Calculated properties

## a-SiO2-coated MoS2 monolayer, O atom (bonded to 1 H at 0.96 Å and 1 Si at 1.61 Å with an angle of 118°; 1.1 Å into the amorphous SiO2 from the interface) in a stack
PBEsol ΔSCF on HSE06+D3(BJ) geometries results
remark: atoms' shifts narrowly missed their lab check; one small model of the interface
ΔBE(O 1s) vs. the amorphous SiO2 interior mean: -0.60 eV
initial-state (IS) term of the O 1s core-level shift (CLS) with the mean line inside the amorphous SiO2 taken as zero: -0.40 eV
screening contribution to the O 1s binding energy shift relative to the average in the amorphous SiO2 interior: -0.20 eV

## HfO2/SiO2 on Si0.75Ge0.25(001) strained to Si, O atom (bonded to 2 Si at 1.60 to 1.68 Å with an angle of 147°; 2.6 Å from the defect's centre; at the Si0.75Ge0.25/SiO2 interface at the channel's upper face) at interstitial H (charge +1; 0.9 Å into the Si0.75Ge0.25 from the Si0.75Ge0.25/SiO2 interface at the channel's upper face) in a stack
HSE06 ΔSCF results
remark: atoms' shifts narrowly missed their lab check; one small model of the interface; the alloy is an ordered stand-in
ΔEB(O 1s) relative to the average inside the defect-free amorphous SiO2 on the upper channel surface: -0.05 eV

## monoclinic InGaZnO4 (indium gallium zinc oxide) (No. 10), magnesium dopant on a zinc site neighboring the gallium vacancy, Ga and Zn ordered in rows, charge -3, atom: O with 1 Ga at 1.79 Å, 1 Zn at 1.88 Å and 1 Mg at 1.99 Å, 2.0 Å from the defect
HSE06 ΔSCF on r2SCAN geometries results
remark: such values missed their lab check
oxygen 1s core-electron binding energy minus its value at the same site in the defect-free lattice: -2.21 eV
O 1s core-level binding energy shift relative to the average over O sites in the perfect crystal: -1.94 eV

## amorphous Al2O3 on amorphous InGaZn4O7, O atom (bonded to 2 Al at 1.84 to 1.85 Å and 1 In at 2.13 Å; 3.7 Å from the defect's centre; 1.6 Å into the amorphous Al2O3 from the interface) at an O vacancy with added 2 H (charge +4; 0.3 Å into the amorphous InGaZn4O7 from the interface) in a stack
PBEsol ΔSCF on HSE06 geometries results
remark: atoms' shifts narrowly missed their lab check; one small model of the interface; includes a wider rearrangement of the stack; atoms move off their sites; the passivant doesn't stay bonded at the defect
ΔEB(O 1s) relative to the same atom in the defect-free system: 0.87 eV
initial-state component of the O 1s CLS vs. the same atom in the defect-free cell: 1.01 eV
screening part of the defect-induced O 1s core-level shift (same atom, with vs. without the defect): -0.14 eV

## amorphous In-Zn-O with In:Zn = 1:2, O atom (neighbours Zn at 1.91 Å (which has 4 O), Zn at 1.96 Å (4 O), Zn at 2.00 Å (4 O), In at 2.18 Å (5 O)), quenched structure 1, no defects
HSE06 ΔSCF on r2SCAN geometries results
remark: not checked against measurements; a learned potential made the glass
oxygen 1s core-level binding energy minus its mean value in the film without defects: -0.13 eV

## a-In–Ga–Zn–O with cation ratio In:Ga:Zn = 3:1:1, O atom (neighbours Ga at 1.86 Å (which has 4 O), Zn at 1.96 Å (3 O), Zn at 2.08 Å (4 O), In at 2.16 Å (5 O); 2.44 Å from the defect) at an O vacancy holding two H (charge 0; as two H on metals; the missing O was bonded to 2 In and 2 Zn; nearest metals Zn at 1.9 Å, In at 2.2 Å, Zn at 2.5 Å, In at 2.5 Å and Zn at 3.0 Å)
LAK ΔSCF on r2SCAN geometries results
remark: not checked against measurements; a learned potential made the glass
oxygen 1s core-level binding energy minus its mean value in the film without defects: 0.82 eV

## α-quartz SiO2 (P3221), F on O's site next to P on Si's site, charge 0, atom: O with 1 P at 1.60 Å and 1 Si at 1.61 Å, 1.5 Å from the defect
r2SCAN ΔSCF results
remark: such values missed their lab check
O 1s binding energy shift with respect to the pristine bulk: -0.11 eV
initial-state contribution to the O 1s core-level shift relative to the perfect crystal: 0.19 eV
final-state term of the O 1s CLS (referenced to the defect-free bulk): -0.30 eV

## a-In–Ga–Zn–O with cation ratio In:Ga:Zn = 2:1:3, O atom (neighbours Ga at 1.79 Å (which has 4 O), In at 2.13 Å (5 O), In at 2.17 Å (4 O); 2.68 Å from the defect) at an O vacancy (charge 0; the missing O was bonded to 1 In, 2 Ga and 1 Zn; nearest metals Ga at 1.5 Å, In at 1.9 Å, Zn at 2.0 Å, Ga at 2.4 Å and In at 3.2 Å)
r2SCAN ΔSCF results
remark: not checked against measurements; a learned potential made the glass
oxygen 1s core-level binding energy minus its mean value in the film without defects: -0.34 eV

## clean W(110), O atom (in ClMoO2; bonded to Mo, and to 2 W of the surface) of the adsorbed product of the step MoO2Cl2 → MoO2Cl* + Cl*, adsorbate coverage of 0.88 per nm²
RPBE ΔSCF on r2SCAN+rVV10 geometries results
remark: not checked against measurements; the product may have lower forms
ΔBE(O 1s) vs. O bonded to Mo in MoO2Cl2(g) (adsorbate-free surface work function Φ added): -2.90 eV

## a-Ga2O3, O atom (of a hydroxyl; neighbours Ga at 1.93 Å (which has 5 O), Ga at 1.96 Å (5 O); H at 0.981 Å; 0.98 Å from the defect) at interstitial H (charge -1; as a hydroxyl; nearest metals Ga at 2.4 Å, Ga at 2.5 Å, Ga at 2.5 Å, Ga at 2.6 Å and Ga at 2.7 Å)
LAK ΔSCF on r2SCAN geometries results
remark: a learned potential made the glass; metals trap two of the electrons, and in HSE06 such forms are almost never as stable as charge +1; includes a lasting rearrangement of the glass; without the cell's charged background, about 0.2 eV higher per unit of positive charge
oxygen 1s core-level binding energy minus its mean value in the film without defects: 0.31 eV

## a-In–Ga–Zn–O with cation ratio In:Ga:Zn = 1:1:4, O atom (neighbours In at 2.05 Å (which has 4 O), In at 2.25 Å (6 O), In at 2.27 Å (6 O), Zn at 2.28 Å (4 O); 1.96 Å from the defect) at an O vacancy (charge +2; the missing O was bonded to 1 In and 3 Zn; nearest metals Zn at 1.9 Å, Zn at 2.1 Å, In at 2.2 Å, Zn at 2.5 Å and Zn at 3.6 Å)
r2SCAN ΔSCF results
remark: not checked against measurements; a learned potential made the glass; without the cell's charged background, about 0.2 eV higher per unit of positive charge
oxygen 1s core-level binding energy minus its mean value in the film without defects: 0.38 eV

## a-HfO2 on a-Al2O3, O atom (bonded to 1 Al at 1.82 Å and 2 Hf at 2.07 to 2.17 Å; 1.6 Å from the defect's centre; 1.3 Å into the amorphous HfO2 from the interface) at an O vacancy (charge +1; spin moment 1 μB; 1.7 Å into the amorphous HfO2 from the interface) in a stack
r2SCAN ΔSCF on HSE06 geometries results
remark: atoms' shifts narrowly missed their lab check; one small model of the interface; the mean of any spin-split line; includes a wider rearrangement of the stack; the carrier is trapped on other atoms nearby
O 1s binding energy shift relative to the average inside the defect-free amorphous HfO2: 0.35 eV

## a-In–Ga–Zn–O with cation ratio In:Ga:Zn = 1:3:2, O atom (neighbours Ga at 1.85 Å (which has 4 O), Ga at 1.90 Å (4 O), Zn at 2.19 Å (5 O), Ga at 2.26 Å (5 O); 3.11 Å from the defect) at an O vacancy holding one H (charge -1; as H on metal; the missing O was bonded to 1 Ga and 3 Zn; nearest metals Ga at 1.6 Å, Zn at 1.6 Å, Ga at 2.0 Å, Ga at 3.2 Å and Ga at 3.3 Å)
r2SCAN ΔSCF results
remark: not checked against measurements; a learned potential made the glass; it may ionize in a larger cell; metals trap two of the electrons, and in HSE06 such forms are almost never as stable as charge +1; without the cell's charged background, about 0.2 eV higher per unit of positive charge
oxygen 1s core-level binding energy minus its mean value in the film without defects: -0.03 eV

## TaN(001)/monoclinic HfO2(001)/TaN(001), O atom (bonded to 3 Hf at 2.11 to 2.53 Å and 1 Ta at 2.23 Å; 2.2 Å into the monoclinic HfO2(001) from the electrode's outer plane) in a stack
LAK ΔSCF on r2SCAN geometries results
remark: atoms' shifts narrowly missed their lab check; one small model of the interface; the stack has a lower, rebuilt form; the shift's zero is unsure by a few tenths of an eV
O 1s XPS chemical shift referenced to the average binding energy of sites 3 to 5.5 Å from the metal in monoclinic HfO2(001): 0.29 eV

## monoclinic ZrO2 (P21/c), Mg on Zr's site next to interstitial H, charge -1, atom: O with 1 H at 0.99 Å, 2 Zr at 2.16 to 2.26 Å, 1 Mg at 2.24 Å and 1 O at 2.62 Å, 1.0 Å from the defect
PBEsol ΔSCF on r2SCAN geometries results
remark: such values missed their lab check
oxygen 1s core-electron binding energy minus its value at the same site in the defect-free lattice: 1.20 eV
O 1s core-level binding energy shift relative to the average over O sites in the perfect crystal: 0.98 eV

## bare Mo(110), O atom (bonded to C, and to 3 Mo of the surface) of intact adsorbed acetone, coverage 0.89 per nm²
RPBE ΔSCF on r2SCAN+rVV10 geometries results
remark: not checked against measurements
core-level O 1s binding-energy shift (relative to O bonded to C in gaseous acetone, after adding the adsorbate-free surface's work function): -1.47 eV

## monoclinic-phase HfO2(010) capacitor with W(110) electrodes and 5.6 excess O atoms per nm², O atom (bonded to 2 Hf at 1.99 Å with an angle of 109°; 2.0 Å from the defect's centre; 1.8 Å into the monoclinic HfO2(010) from the electrode's outer plane) at a W vacancy (in the electrode's outer plane) in a stack
r2SCAN ΔSCF results
remark: atoms' shifts narrowly missed their lab check; one small model of the interface
ΔEB(O 1s) relative to the same atom in the defect-free system: -0.59 eV

## clean Ru(0001), O atom (bonded to C and Hf) of intact adsorbed Hf(OMe)4, adsorbate coverage of 0.99 per nm²
RPBE ΔSCF on r2SCAN+rVV10 geometries results
remark: not checked against measurements; the hole is probably overscreened in this small cell
core-level O 1s binding-energy shift (relative to O bonded to C and Hf in gaseous Hf(OMe)4, after adding the adsorbate-free surface's work function): -0.58 eV

## amorphous SiO2 on rutile SnO2(101), O atom (bonded to 2 Si at 1.59 to 1.60 Å with an angle of 142°; 5.5 Å into the amorphous SiO2 from the interface) in a stack
HSE06 ΔSCF results
remark: atoms' shifts narrowly missed their lab check; one small model of the interface; includes this model's interface dipole
core-level O 1s binding-energy shift (relative to the mean line inside the rutile SnO2): 0.91 eV

## bare Ge(100) slab with p(2×2) dimer buckling, O atom (in CO; bonded to C) of reacted Mo(CO)6 (split into C5MoO5 (on Ge) and CO (on Ge)), adsorbate coverage of 0.78 per nm²
PBEsol ΔSCF on r2SCAN+rVV10 geometries results
remark: not checked against measurements; other products may be lower; less sure, as electrons probably drifted into a level that the hole pulls down
core-level O 1s binding-energy shift (relative to O bonded to C in gaseous hexacarbonylmolybdenum): -1.61 eV

## amorphous In-Ga-Zn oxide (In:Ga:Zn = 1:4:1), O atom (neighbours Ga at 1.83 Å (which has 4 O), Ga at 1.92 Å (5 O), Ga at 1.98 Å (5 O)), defect-free, quenched sample 1
HSE06 ΔSCF on r2SCAN geometries results
remark: not checked against measurements; a learned potential made the glass
oxygen 1s core-level binding energy minus its mean value in the film without defects: -0.30 eV

## Al2O3 on cation-terminated In0.5Ga0.5As(001), O atom (bonded to 4 Al at 1.80 to 2.08 Å; 4.2 Å from the defect's centre; 4.2 Å into the amorphous Al2O3 from the interface) at an O vacancy (charge +2; 3.3 Å into the amorphous Al2O3 from the interface) in a stack
r2SCAN ΔSCF on HSE06 geometries results
remark: atoms' shifts narrowly missed their lab check; one small model of the interface; the alloy is an ordered stand-in
O 1s binding energy shift relative to the average inside the defect-free amorphous Al2O3: 1.51 eV

## monoclinic HfO2 (P21/c), Au on Hf's site, charge -3, atom: O with 2 Hf at 1.99 to 2.17 Å, 1 Au at 2.01 Å and 2 O at 2.42 to 2.58 Å, 2.0 Å from the defect
PBEsol ΔSCF on r2SCAN geometries results
remark: such values missed their lab check
oxygen 1s core-electron binding energy minus its value at the same site in the defect-free lattice: -0.58 eV
O 1s core-level binding energy shift relative to the average over O sites in the perfect crystal: -0.82 eV

## a-In–Ga–Zn–O with cation ratio In:Ga:Zn = 1:3:6, O atom (neighbours Ga at 1.82 Å (which has 4 O), Ga at 1.83 Å (4 O), Zn at 2.17 Å (5 O); 2.45 Å from the defect) at interstitial H (charge -1; as H on metal; nearest metals Ga at 1.6 Å, Zn at 1.9 Å, Zn at 2.6 Å, Ga at 2.7 Å and Ga at 3.1 Å)
HSE06 ΔSCF on r2SCAN geometries results
remark: not checked against measurements; a learned potential made the glass; usually not the lowest form at this charge; without the cell's charged background, about 0.2 eV higher per unit of positive charge
oxygen 1s core-level binding energy minus its mean value in the film without defects: -0.35 eV